Simulation summary

Formula	Space group	System	Method	Remark	Result
RuSi2	#225	-	DFT (LDA)	-	mean density of states in a window of roughly ±0.2 eV centred on E_F 0.751 states/eV per atom; average v_F 5.524 10⁵ m/s
InAuNiSn	P3m1	+1.5% biaxial strain in the (11-20) plane, other dimensions held	r2SCAN+rVV10	-	mean density of states in a window of roughly ±0.2 eV centred on E_F 0.504 states/eV per atom; average v_F 7.651 10⁵ m/s; ⟨σ_∥⟩ (tension positive) 3.464 GPa
MoTaAlC	P-6m2	-	DFT-r2SCAN	-	mean density of states in a window of roughly ±0.2 eV centred on E_F 0.398 states/eV per atom
Nb4B2SnP	#187	-	DFT-r2SCAN	-	mean density of states in a window of roughly ±0.2 eV centred on E_F 0.376 states/eV per atom
TaW2VP4	#5	-	MS-B86bl	-	mean density of states in a window of roughly ±0.2 eV centred on E_F 0.459 states/eV per atom
VCrNi8	#83	-	DFT-r2SCAN	doubtful: the average over energy may be far from the value at the Fermi level itself, and can even change the other way	mean density of states in a window of roughly ±0.2 eV centred on E_F 1.215 states/eV per atom
Au3In	P63/mmc	-	HSEsol+SOC	-	mean density of states in a window of roughly ±0.2 eV centred on E_F 0.298 states/eV per atom
ordered MoGe0.5Sn0.5	#166	-	DFT-HSE06	-	mean density of states in a window of roughly ±0.2 eV centred on E_F 0.644 states/eV per atom
Nb2Pt	#140	at 6 GPa	DFT-r2SCAN	-	mean density of states in a window of roughly ±0.2 eV centred on E_F 0.864 states/eV per atom
B3Al2N3P2	#160	-	HISS	-	mean density of states in a window of roughly ±0.2 eV centred on E_F 0.088 states/eV per atom
fluorite-type FeSi2	-	-	r2SCAN+rVV10	-	mean density of states in a window of roughly ±0.2 eV centred on E_F 0.840 states/eV per atom; average v_F 4.283 10⁵ m/s
Ti3Ir2Si3	#189	using the Ti3Ir2Ge3 cell parameters	DFT-r2SCAN	-	mean density of states in a window of roughly ±0.2 eV centred on E_F 0.696 states/eV per atom
Sc2HfPd	#123	using the Sc2HfCu cell parameters	DFT-HSE06	-	mean density of states in a window of roughly ±0.2 eV centred on E_F 0.840 states/eV per atom; average v_F 3.569 10⁵ m/s
Sr6AlFeO2	Fm-3m	-1.5% uniaxial strain along [111]	DFT (LDA)	-	mean density of states in a window of roughly ±0.2 eV centred on E_F 1.232 states/eV per atom; spin polarization near the Fermi level -53.60 %; largest on-site spin moment 2.771 Bohr magnetons
ReWS3Se	#156	-	r2SCAN+rVV10	-	mean density of states in a window of roughly ±0.2 eV centred on E_F 0.477 states/eV per atom
ZrIr2Zn	P4/mmm	-0.75% biaxial strain in the (110) plane	HSE12s	-	mean density of states in a window of roughly ±0.2 eV centred on E_F 0.145 states/eV per atom; strain energy per atom 2.247 meV/atom; ⟨σ_∥⟩ (tension positive) -3.247 GPa
Pt7Al	#225	-	OFR2	doubtful	mean density of states in a window of roughly ±0.2 eV centred on E_F 1.083 states/eV per atom
TaNb2W2V	Cmmm	-	DFT-PBEsol	-	mean density of states in a window of roughly ±0.2 eV centred on E_F 1.022 states/eV per atom; Voigt–Reuss–Hill shear modulus 67.54 GPa; Young's modulus E in the Hill approximation 184.4 GPa; Drude plasma energy ħω_p averaged over directions 7.355 eV; direction-averaged ρλ 5.866 10⁻¹⁶ Ω m²; ν_H 0.365
Zr6AgGa	#200	-	TM	-	mean density of states in a window of roughly ±0.2 eV centred on E_F 0.953 states/eV per atom
ordered Sn0.6Si0.4	#44	-0.5% [010] uniaxial strain	DFT-r2SCAN	-	mean density of states in a window of roughly ±0.2 eV centred on E_F 0.039 states/eV per atom; strain energy per atom 0.225 meV/atom; uniaxial stress σ (positive in tension) -0.486 GPa
TaAl3	#123	-	DFT-PBEsol	doubtful	mean density of states in a window of roughly ±0.2 eV centred on E_F 0.386 states/eV per atom
V2PdN	#194	using the Ti2PdN cell parameters	HISS	-	mean density of states in a window of roughly ±0.2 eV centred on E_F 0.535 states/eV per atom
Hf2TaN2	#160	-	DFT-PBEsol	-	mean density of states in a window of roughly ±0.2 eV centred on E_F 0.443 states/eV per atom; Drude plasma energy ħω_p averaged over directions 2.820 eV; basal-plane Drude plasma energy ħω_p 2.857 eV; ħω_p,c 2.746 eV; direction-averaged ρλ 19.77 10⁻¹⁶ Ω m²; bulk resistivity × MFP, basal plane 19.93 10⁻¹⁶ Ω m²
CoB	#194	-	DFT-r2SCAN	-	mean density of states in a window of roughly ±0.2 eV centred on E_F 0.189 states/eV per atom; average v_F 5.244 10⁵ m/s
CrB-type YSi	-	+0.8% [100] uniaxial strain	r2SCAN+D3(BJ)-ATM	-	mean density of states in a window of roughly ±0.2 eV centred on E_F 0.473 states/eV per atom; average v_F 4.786 10⁵ m/s; strain energy per atom 0.617 meV/atom; uniaxial stress σ (positive in tension) 1.176 GPa
In2Ga2N3As	Pmm2	+3.6% biaxial strain in the (010) plane, other dimensions held	optB86b-vdW	-	mean density of states in a window of roughly ±0.2 eV centred on E_F 0.125 states/eV per atom
Ru2RhNi	P2/m	-	DFT-PBEsol	doubtful: the average over energy may be far from the value at the Fermi level itself, and can even change the other way	mean density of states in a window of roughly ±0.2 eV centred on E_F 1.327 states/eV per atom
CoCuAu8	Cmmm	-	DFT (LDA)	not the ground state; doubtful	mean density of states in a window of roughly ±0.2 eV centred on E_F 0.777 states/eV per atom
CoCuAl2	#67	-	MS0	-	mean density of states in a window of roughly ±0.2 eV centred on E_F 0.103 states/eV per atom
Hf3IrAl3Si2	#189	-	TPSS	-	mean density of states in a window of roughly ±0.2 eV centred on E_F 0.574 states/eV per atom
Zr4N3O	#65	-	HSE03+SOC	-	mean density of states in a window of roughly ±0.2 eV centred on E_F 0.316 states/eV per atom
TaNbCuNi	P4mm	-	DFT-r2SCAN	-	mean density of states in a window of roughly ±0.2 eV centred on E_F 0.557 states/eV per atom; average v_F 3.280 10⁵ m/s; Drude plasma energy ħω_p averaged over directions 3.781 eV; basal-plane Drude plasma energy ħω_p 4.206 eV; ħω_p,c 2.741 eV; direction-averaged ρλ 15.09 10⁻¹⁶ Ω m²